Computed values

According to r2SCAN, a lithium-on-copper substitution (LiCu) in C16 Al2Cu (1 in 8) has an a-axis lattice constant of 6.008 Å, a c-axis length of 4.805 Å, an average distance from the dopant site to its 10 nearest neighbors of 2.545 Å and a relative change in volume per atom of 0.498 %.

At the PBEsol level, a strontium-on-lanthanum substitution (SrLa) in rhombohedral LaAlO3 in R-3c (1 in 8) shows an a-axis lattice constant of 5.352 Å, a c-axis length of 13.04 Å, an average distance from the dopant site to its 12 nearest neighbors of 2.712 Å and a relative change in volume per atom of -0.039 %.

At the PBE level, Bi substituting for Sb in β-AgMgSb in P4/nmm (1 in 8) shows an a-axis lattice constant of 4.464 Å, a c-axis length of 6.920 Å, an average distance from the dopant site to its 9 nearest neighbors of 3.116 Å and a relative change in volume per atom of 0.761 %.

At the PBE+D3(BJ) level, Nb2SSe3 in P3m1 shows an a-axis lattice constant of 3.389 Å and a c-axis length of 12.38 Å.

According to PBE+D3(BJ), MoS2 in Cm has an a-axis lattice constant of 5.459 Å, a lattice parameter b of 3.152 Å, a c-axis length of 6.256 Å, a density ρ of 5.161 g cm⁻³, a mean nearest-neighbor separation of 2.399 Å and an average distance between S and its 3 nearest neighbours of 2.399 Å. Experiment gives MoS2 (molybdenite, P63/mmc) a density of 5.05 g/cm³ (calculated from X-ray cell).

At the r2SCAN level, BaCeO3 in Pnma shows an a-axis lattice constant of 6.234 Å, a lattice parameter b of 8.794 Å, a c-axis length of 6.247 Å, a density ρ of 6.312 g cm⁻³, a mean nearest-neighbor separation of 2.338 Å and a shortest interatomic distance of 2.248 Å. In the lab, it shows a = 4.397 Å (perovskite type, on the paper's own axes) and a density of 6.355 g/cm³ (perovskite type, X-ray cell volume).

According to PBEsol, GaAl5 in C2/m has an a-axis lattice constant of 12.41 Å, a lattice parameter b of 2.912 Å and a c-axis length of 5.612 Å.

At the PBEsol level, Sc3AlN4 in R-3m shows an a-axis lattice constant of 3.100 Å and a c-axis length of 30.20 Å.